Calculations on the reaction O-H* + HfCp2Me2 → O-Hf(C5H5)2Me* + CH4 (first ligand exchange) on hydroxylated monoclinic HfO2(-111), with 2.3 terminal OH and 2.3 bridging OH per nm² (1.31 nm² cell) with r2SCAN+rVV10 (remark: not checked against measurements) yield an adsorption energy before reaction (negative if bound) of -1.22 eV, a reaction energy (from the separated reactants to the separated products) of -2.57 eV, a reaction energy (from the separated reactants to the separated products, at the best site found) of -2.72 eV, a reaction energy (from the separated reactants to the adsorbed products, before desorption) of -2.94 eV and a desorption energy of the gaseous product of 0.37 eV.
With r2SCAN+rVV10, we obtain for the reaction SiH4(g) + Cl* → H* + SiH3Cl(g) (exchange with a surface group; the two bonds swap partners) at a surface Si atom on unrelaxed (coherent) Si0.5Ge0.5(001)-(2×1) layer with the in-plane lattice of Si, −2.0% strain, Cl-terminated surface (2.36 nm² supercell) (remark: not checked against measurements; one random arrangement of the alloy) an adsorption energy before reaction (negative if bound) of -0.13 eV, a reaction energy (from the separated reactants to the separated products) of -0.02 eV, a reaction energy (from the separated reactants to the adsorbed products, before desorption) of -0.06 eV and a desorption energy of the gaseous product of 0.04 eV.
With ωB97M-V//r2SCAN+rVV10, we obtain for the reaction GaCl3(g) + H* → GaCl2* + HCl(g) (exchange with a surface group; the two bonds swap partners) at a surface Ge atom on H-passivated Ge(001)-(2×1) (2.56 nm² supercell) (remark: not checked against measurements) an adsorption energy before reaction (negative if bound) of -0.82 eV, a reaction energy (from the separated reactants to the separated products) of 0.00 eV, a reaction energy (from the separated reactants to the adsorbed products, before desorption) of -0.39 eV and a desorption energy of the gaseous product of 0.39 eV.
With rev-vdW-DF2//r2SCAN+rVV10, we obtain for the reaction Ge2H6(g) → GeH3* + GeH3* (dissociative adsorption; the two halves go to facing atoms of two dimer rows) at whichever two nearby dimer atoms give the lowest path (bare Si and bare Si) on clean Si(001)-2×1, strained by −1.5% in its plane (2.29 nm² cell) (remark: not checked against measurements) an adsorption energy before reaction (negative if bound) of -0.65 eV and a reaction energy (from the separated reactants to the product, at the best site found) of -2.32 eV.
Calculations on the reaction O-AlCl2* + H → O-AlCl* + HCl (ligand's removal by a hydrogen atom; following O-H* + AlCl3 → O-AlCl2* + HCl; the grafted Al is bonded to one O and one OH of the surface) on SiO2(101) surface (α-cristobalite) bearing 4.9 OH/nm² as single silanols (1.63 nm² supercell) with r2SCAN+rVV10 (remark: not checked against measurements) yield an adsorption energy before reaction (negative if bound) of -0.10 eV, a reaction energy (from the separated reactants to the separated products) of 0.92 eV, a reaction energy (from the separated reactants to the adsorbed products, before desorption) of 0.53 eV and a desorption energy of the gaseous product of 0.40 eV.
Calculations on the etch step CF4(g) → CF3 (on 1 Ga and 1 N) + F (on 1 Ga) (CF4 breaking its C-F bond) on clean (10-10) facet of GaN (cell area 0.99 nm²) with HSE06-D3(BJ)//r2SCAN+rVV10 (remark: not checked against measurements) yield an adsorption energy before reaction (negative if bound) of -0.23 eV and a reaction energy (from the separated reactants to the product) of -2.66 eV.
With rev-vdW-DF2//r2SCAN+rVV10, we obtain for the reaction (O)2AlCl* + H2O → (O)2Al(OH)* + HCl (co-reactant's ligand exchange; following O-H* + AlCl3 → O-AlCl2* + HCl and then O-H* + O-AlCl2* → (O)2AlCl* + HCl; the grafted Al is bonded to two O and one OH of the surface) on hydroxylated α-Al2O3(0001), with 15.3 bridging OH per nm² (1.37 nm² cell) (remark: not checked against measurements) an adsorption energy before reaction (negative if bound) of -0.63 eV, a reaction energy (from the separated reactants to the separated products) of 0.50 eV, a reaction energy (from the separated reactants to the adsorbed products, before desorption) of -0.15 eV and a desorption energy of the gaseous product of 0.65 eV.
Calculations on the reaction PH3(g) + H* → PH2* + H2(g) (exchange with a surface group; the molecule's H atom bonds to the surface group's H atom, and the rest of the molecule stays on the surface) at a surface P atom on H:GaP(001)-2×2 (dimers with one H each, 1.18 nm² simulation cell) with ωB97M-V//r2SCAN+rVV10 (remark: not checked against measurements) yield an adsorption energy before reaction (negative if bound) of -0.38 eV, a reaction energy (from the separated reactants to the separated products) of 0.52 eV, a reaction energy (from the separated reactants to the adsorbed products, before desorption) of 0.46 eV and a desorption energy of the gaseous product of 0.06 eV.